First-principles data

Compound & Space group & Case & Theory & Remark & Formation energy [eV per atom] & lab value \\
\hline
zinc blende germanium carbide & - & - & PBE+D3(BJ) & - & 0.35 & - \\
BaPbSn2O6 & I-42m & - & DFT-PBE & - & -1.77 & - \\
molybdenum chromium nitride Mo7CrN8 & P3m1 & - & DFT-PBE & doubtful: it includes the strain energy of another functional's geometry & -0.40 & - \\
Pb8S2Se3Te3 & Pmm2 & - & DFT-PBE & - & -0.47 & - \\
MgHgAsBr & R3m & - & DFT-PBEsol & - & -0.44 & - \\
cesium rubidium manganese oxide Cs5RbMn2O5 & Cm & - & PBE+U & - & -1.47 & - \\
barium zirconium tin oxide Ba2ZrSnO6 & P4/mmm & - & DFT-PBE & - & -2.75 & - \\
ErV4GeSi & Pnnm & - & DFT-PBE & - & -0.28 & - \\
CaPbF4 & R-3m & - & DFT-PBEsol & - & -3.14 & - \\
Sn3Ge2Si & P3m1 & - & MACE-MPA-0 (machine-learned potential) & - & 0.06 & - \\
Ge2SnTiO6 & Amm2 & - & PW91 & doubtful: it includes the strain energy of another functional's geometry & -1.73 & - \\
strontium hafnium tin oxide Sr2HfSnO6 & Fm-3m & - & DFT-PBE & doubtful: it includes the strain energy of another functional's geometry & -2.74 & - \\
Pt6SiGe2 & P-6 & - & DFT-PBE & - & -0.43 & - \\
silver bifluoride & R-3m & - & DFT-PBEsol & - & -1.27 & - \\
Sb4S3Se3 & P2/m & - & DFT (LDA) & - & -0.32 & - \\
lanthanum aluminum scandium oxide LaAlSc2O6 & P-3m1 & - & MS2 & doubtful: it includes the strain energy of another functional's geometry & -3.11 & - \\
tin zinc oxide Sn3ZnO4 & Pm-3m & - & SevenNet-l3i5 (machine-learned potential) & - & -0.83 & - \\
Na3Hg2 & P4/mbm & - & DFT-PBE & - & -0.21 & Na3Hg2 (P42/mnm): formation enthalpy = -22.2 kcal/mol \\
SnHgSe2 & R-3m & - & DFT-PBEsol & - & -0.28 & - \\
hafnium zirconium tantalum silicide Hf4ZrTa5Si6 & P3 & - & DFT-PBE & doubtful: it includes the strain energy of another functional's geometry & -0.61 & - \\
Hf2Zr2CN3 & Imm2 & - & PET-OMAD-S (machine-learned potential) & - & -1.76 & - \\
In2GaP2As & Imm2 & - & PBE+D2 & - & -0.14 & - \\
Fe-Pt-Ni compound Fe2Pt3Ni3 & C2/m & - & DFT-PBE & - & -0.10 & - \\
indium scandium nitride In5Sc3N8 & P-42m & - & AM05 & doubtful: it includes the strain energy of another functional's geometry & -0.56 & - \\
orthorhombic molybdenum(VI) oxide & - & - & DFT (LDA) & - & -2.34 & formation enthalpy = -180 kcal/mol \\
SrCaHfSnO6 & F-43m & - & MACE-MPA-0+D3(BJ) (machine-learned potential) & - & -3.00 & - \\
Pb2SnHfO6 & P4/mmm & - & SevenNet-l3i5 (machine-learned potential) & - & -1.96 & - \\
In2Ga2P3As & Pm & - & MACE-MPA-0 (machine-learned potential) & - & -0.30 & - \\
strontium magnesium chloride SrMgCl4 & Cmc2_1 & - & DFT-PBE & - & -2.15 & - \\
ruthenium cobalt silicide RuCo3Si8 & C2/m & - & DFT-PBE & - & -0.41 & - \\
Mo2TaS5Se & - & sheet & DFT-PBEsol & doubtful: it includes the strain energy of another functional's geometry & -0.96 & - \\
Ti4In2CO & P-3m1 & - & DFT (r2SCAN) & - & -1.13 & - \\